PBE+D3(BJ) gives a nanosheet of SSb$_2$SeTe (space group R3m) (1 layer) (remark: doubtful) a CBM depth below vacuum of 4.45 eV.

PBE+D3(BJ) predicts that the (010) surface of Ga3PAsSb (space group Cm) (4.1 Å film) (remark: doubtful: it includes the strain energy of another functional's geometry) has a surface energy per unit area of 0.64 J/m².

r²SCAN predicts that Br substituting for Cl in K2PtCl4 (space group P4/mmm) (1 in 16) has a cell length a of 7.059 angstrom, a c of 4.141 angstrom, a mean shortest interatomic distance from the doping site of 2.440 angstrom and a volume change per atom of 1.046 %.

PBE gives a (11$\bar{2}$0)-oriented FeMnSe$_2$ surface (space group P$\bar{3}$m1) (3.8 Å film) a calculated bandgap of 0.00 eV.